Hf2GaC [R-3m], +1.5% uniaxial strain along [11-20], other dimensions held by SevenNet-l3i5 (machine-learned potential) -> energy difference ΔE with respect to the unstrained lattice 2.507 meV/atom, uniaxial stress σ (positive in tension) 3.201 GPa
Zn4SeS3Br4 [P1] by PET-MAD-S 1.6+D3(BJ) (machine-learned potential) (remark: without LO-TO splitting) -> highest Γ-point phonon frequency 453 cm-1
InMnVH6 [P312] by rMGGAC (remark: doubtful) -> density of electronic states g(E) within roughly 0.2 eV on either side of the Fermi level 0.124 states/eV per atom, electron spin polarization in an energy window around E_F 56.91 %, largest single-site spin moment (m_max) 1.679 μ_B
Hf2Rh6C [Fm-3m] by r2SCAN meta-GGA -> computed electronic band gap 0.0 eV